{"compound": "CaTaNb2O8", "space_group": "Cm", "method": "mBEEF", "remark": "doubtful: it includes the strain energy of another functional's geometry", "formation energy referenced to the Cm phases of CaNb₃O₈ and CaTa₃O₈ [meV/atom]": -4.658}